AlIn3P4 in Cm | DFT-HSE06 (remark: doubtful: it includes the strain energy of another functional's geometry) | energy relative to the composition-weighted average of InP and AlP in their P63mc forms: 16.40 meV atom⁻¹
ordered Al0.5In0.5P in Cm, #8 | r2SCAN-L (remark: doubtful: it includes the strain energy of another functional's geometry) | energy relative to the composition-weighted average of InP and AlP in their P63mc forms: 21.01 meV atom⁻¹